Q: What does PBE+D3(BJ) give for Pt₃S₂Se₄ (space group C2/m) ((001) plane strained biaxially by -2.4%, remaining dimensions unchanged)?
A: The mean nearest-neighbor separation is 2.434 Å, the distance from sulfur to the closest atom in its first coordination shell is 2.387 Å and the longest S–X distance (X = first-shell neighbor) is 2.390 Å.

Task: estimate the DFT-PBE result for Ba₂SrTi₃O₉ (space group P4mm) ((100) plane strained biaxially by +1.5%, remaining dimensions unchanged).
Answer: mean nearest-neighbor separation 2.087 Å, distance from strontium to the closest atom in its first coordination shell 2.682 Å and longest Sr–X distance (X = first-shell neighbor) 3.000 Å

Task: estimate the DFT-PBE result for FeCo3S8 (space group R-3) (+2% biaxial strain in the (0001) plane, other dimensions held).
Answer: mean nearest-neighbor separation 2.225 Å, distance from sulfur to the closest atom in its first coordination shell 2.125 Å and longest S–X distance (X = first-shell neighbor) 2.341 Å

Task: estimate the DFT-PBEsol result for a sheet of tantalum(IV) sulfide.
Answer: mean nearest-neighbor separation 2.460 Å, thickness between the outermost atoms 3.069 Å, a-axis lattice constant 3.331 Å and mean bond length between the Ta site and its 6 nearest neighbours 2.460 Å

Q: What does DFT-PBE give for InGa3Al2P6 (space group Cm) (+2.4% biaxial strain in the (100) plane, other dimensions held)?
A: The mean nearest-neighbor separation is 2.419 Å, the distance from aluminum to the closest atom in its first coordination shell is 2.384 Å and the longest Al–X distance (X = first-shell neighbor) is 2.456 Å.

Q: What does PBE+D3(BJ) give for B1 zinc(II) oxide (remark: doubtful)?
A: The mean nearest-neighbor separation is 2.147 Å and the mean bond length between the Zn site and its 2 nearest neighbours is 2.147 Å.

Q: What does DFT-PBEsol give for a sheet of carbon (uniaxially strained in-plane by +2%, normal to a shortest lattice vector, remaining dimensions unchanged)?
A: The mean nearest-neighbor separation is 1.428 Å, the thickness between the outermost atoms is 0.000 Å, the distance from carbon to the closest atom in its first coordination shell is 1.428 Å and the longest C–X distance (X = first-shell neighbor) is 1.444 Å.

Task: estimate the DFT-PBE result for MnZn₄S₅ (space group P3m1) (applied [0001]–[11̄00] shear of +3%).
Answer: mean nearest-neighbor separation 2.364 Å, distance from sulfur to the closest atom in its first coordination shell 2.357 Å and longest S–X distance (X = first-shell neighbor) 2.410 Å